Calculated properties

revPBE0 predicts that PbGeSeTe in R3m (on the lattice of PbSnSeTe) has a computed VBM–CBM gap of 1.66 eV. HSE predicts that CaAg₂Se₂ in P-3m1 has a computed VBM–CBM gap of 1.51 eV. r²SCAN predicts that MgCN₂ in Pnma (at 1.5 GPa) has an atomic volume of 10.3 Å³/atom. HSE gives RbPbIrH₆ in P3m1 (on the lattice of KPbIrH6) a computed VBM–CBM gap of 2.86 eV. HSE predicts that In₂AlGaNAs₃ in Cm has an atomic volume of 21.6 Å³/atom. GGA-PBEsol predicts that Cd5HgS4Se2 in P3m1 has a single-crystal elastic constant C13 of 41.83 GPa, a single-crystal elastic constant C33 of 90.39 GPa, a single-crystal elastic constant C44 of 13.73 GPa, a νH of 0.371, a polycrystalline longitudinal elastic wave velocity vl of 3.756 km/s and a vt (polycrystal) of 1.700 km/s. r²SCAN gives Ga5P4Sb in Imm2 a hole eff. mass (directional harmonic avg.) of 0.279 m_0. GGA-PBEsol predicts that Cd₅OTe₄ in I-4m2 has a compression modulus of 48 GPa. DFT-LDA gives Pt₇Pd in Fm-3m a near-Fermi-level density of states (DOS, window half-width ≈ 0.2 eV) of 1.781 states/eV per atom. r²SCAN gives Tl₃SbS₃ in R3m an atomic volume of 29.0 Å³/atom. r²SCAN predicts that SrRhNi in Imma has a λ of 0.259 and an electron mean free path at 300 K of 7.216 nm. SCAN+rVV10 predicts that Ba4MgAl in P4/mmm (on the lattice of Ba4MgIn) has a near-Fermi-level density of states (DOS, window half-width ≈ 0.2 eV) of 0.792 states/eV per atom.